Calculated properties

At the B2GP-PLYP-D3(BJ)//ωB97X-D3(BJ) level, the gas-phase dissociative ionization e⁻ + InH(NEtMe) → InH + NEtMe⁺ (rearranged) + 2 e⁻ (remark: not checked against measurements) shows a thermochemical reaction threshold ΔE(0 K) of 6.29 eV.
According to scalar-relativistic CCSD(T), a pair of neutral Ar and Nb atoms in vacuum (lowest electronic state found, relative to the separate atoms) (remark: not checked against measurements) has a pair potential V(r) at r = 2.4 Å of 0.296 eV, a pair potential V(r) at r = 2.6 Å of 0.074 eV and a pair potential V(r) at r = 2.8 Å of 0.003 eV.
According to LAK on r2SCAN geometries, an O atom (bonded to 1 Ga and 2 Zn at 1.81 to 1.93 Å) in amorphous InGaZnO_x (In/Ga/Zn molar ratio 1/1/2) (defect-free, quenched sample 5) (remark: such values missed their lab check; a learned potential made the glass) has a ¹⁷O C_Q of 3.34 MHz.
According to optB88-vdW//rev-vdW-DF2, the reaction Al(CH2CHCH2)(CH3)2* → Al(CH3)2* + CH2CHCH2* on Al/Co-terminated CoAl(110) (remark: this method puts whole depositions too far uphill; a bond is so stretched that an adsorbate may be little more than its pieces) has a reaction energy at infinite separation of the adsorbed species of 0.00 eV.
According to PBEsol, the fcc Cu(111) / 3 atomic planes of hcp Ti(0001) / 7 atomic planes of N-terminated rock-salt TiN(111) / fcc Cu(111) junction (listed from the bottom up, matched at 13:9:9:13 surface cells, strained by up to 2.1%, each crystal's close-packed rows turned from the last one's by 14° then 0° then 14°, the two leads aligned) (remark: the same calculation in r2SCAN missed its lab check; an idealized interface) has a work of adhesion (between the lower Cu and the Ti) of 3.53 J/m², a work of adhesion (between the Ti and the TiN) of 8.42 J/m² and an adhesion energy between the TiN and the upper Cu of 2.18 J m⁻².
According to r2SCAN-D4/SMD//B3LYP-D4 with 12 explicit outer waters, the formation of [Y(SO4)(H2O)7]⁺ and H2O from [Y(H2O)8]³⁺ and SO4²⁻ in aqueous solution (ligand, in any protonation state: sulfate) (remark: the same calculation in ωB97M-V/SMD missed its lab check; the method's mean absolute error on like measurements is 1.9 log units) has a log10 K_assoc at T = 25 °C of 6.3.
At the transition-state theory on r2SCAN+rVV10 level, tricarbonyl(cycloheptatriene)molybdenum adsorbed on a full inhibitor layer of (dimethylamino)trimethylsilane (bound by SiMe3(NMe2) + H* → SiC3H9* + C2H7N; 2.8 per nm²) on amorphous SiO2 with 4.1 OH per nm² (1.45 nm² cell, gas at 10 Pa) (remark: not checked against measurements; one patch of a glass that a learned potential made; the slab has a lower form; with estimated vibrations) shows a log10 θ_eq of the intact molecule at 250 °C, neglecting reactions of -9.0.
According to r2SCAN+rVV10//rev-vdW-DF2, CH2N* dissociation into CH2* and N* on the N/Ti-terminated TiN(100) surface (remark: the same calculation in rev-vdW-DF2 missed its lab check; a much lower path may exist) has a forward barrier E_a,fwd, referenced to the adsorbed reactant of 2.77 eV.
At the binary-encounter-Bethe (BEB) theory on Hartree-Fock orbitals with an ωB97M-V threshold level, gaseous GaMe2Cl (name: chlorodimethylgallium) (remark: not checked against measurements) shows a 100 eV total electron ionisation (EI) cross-section of 11.6 Å², a 200 eV total electron ionisation (EI) cross-section of 9.21 Å², a 500 eV total electron ionisation (EI) cross-section of 5.53 Å² and a 1000 eV total electron ionisation (EI) cross-section of 3.42 Å².
At the rev-vdW-DF2 level, Si/Ti-terminated TiSi(210) with one Ti atom 5.1 Å below the surface replaced by P (axes b < c < a, P relaxes off the site) (remark: this method missed its lab check on pure metals) shows a substitutional impurity formation energy (μ_P set by gaseous PH3 minus 3/2 H2, μ_Ti by bulk solid Ti) of 3.17 eV.
According to r2SCAN + Boltzmann transport with a constant mean free path, GaPdHf (space group P-62c) (r2SCAN structure) (remark: this method missed its lab check; so anisotropic that a polycrystal's value can lie far from the mean) has a low-field ordinary Hall constant at 295 K for a field applied along the a direction (positive if hole-like) of -3.68 ×10⁻¹⁰ m³/C, a 295 K low-field ordinary Hall coefficient (B along c, electrons negative, holes positive) of -21.5 ×10⁻¹⁰ m³/C and a 295 K ordinary Hall coeff. (low field, avg. over directions, − for electrons, + for holes) of -9.62 ×10⁻¹⁰ m³/C.
At the ωB97M-V//ωB97X-D3(BJ) level, the gas-phase dissociative ionization e⁻ + ReO(NMe2) → ReO⁺ + NMe2 + 2 e⁻ (remark: not checked against measurements; a ground state's spin is unsure) shows a thermochemical reaction threshold ΔE(0 K) of 12.50 eV.
At the binary-encounter-Bethe (BEB) theory on Hartree-Fock orbitals with an ωB97M-V threshold level, gaseous HfH (name: hafnium monohydride) (remark: not checked against measurements; its ionization threshold is unsure; Hartree-Fock's electronic state may differ from DFT's) shows a σ_max (total electron-impact ionization) of 7.10 Å² and a peak position of the electron-impact ionization cross section of 41 eV.
At the r2SCAN on r2SCAN+rVV10 geometries level, the reaction Si-C + H2O → Si-OH + H-C of one molecule with one Si-C bond in a-SiCN:H with 39 at.% H (modeled as Si36N22C28H54) (at one 1.91 Å bond picked for a low transition state, with the attacked Si bonded to 1 N and 3 C, and the leaving C to 4 Si at angles of 99°, 102° and 108° to the bond) (remark: the same calculation in r2SCAN+rVV10 missed its lab check on reaction energies; the glass is a bond-switching model) shows a ΔE_rxn (vs. free molecule + empty glass, negative = favourable) of -0.10 eV.
According to harmonic transition-state theory on rev-vdW-DF2, the reaction AlH2(CH3)* → AlH2* + CH3* on Al/Sc-terminated Al3Sc(111) (remark: this method missed its lab check on barriers) has a 200 °C forward rate constant, log10(k/s⁻¹) of 3.2, a 300 °C forward rate constant, log10(k/s⁻¹) of 4.7, a 400 °C forward rate constant, log10(k/s⁻¹) of 5.8, a log10 of the backward rate constant in site⁻¹ s⁻¹ at 300 °C and unit coverages of 7.3 and a log10 of the reactive sticking coefficient at 300 °C of 0.0.
According to r2SCAN+rVV10 + harmonic transition-state theory on rescaled rev-vdW-DF2 geometries and vibrations, inward diffusion of H at the Al/Rh-terminated RhAl(110) surface (the most weakly bound atom of an adsorbed layer of 10.6 H atoms/nm² (8 per cell), with the others left on the surface, from its most stable site on the surface to that up to 2.15 Å deep, no tunneling) (remark: not checked against measurements; rough, as the saddle is mainly a motion of other atoms) has a decadic logarithm of the 200 °C rate coefficient in s⁻¹ of -0.3, a decadic logarithm of the 300 °C rate coefficient in s⁻¹ of 2.0 and a decadic logarithm of the 400 °C rate coefficient in s⁻¹ of 3.7.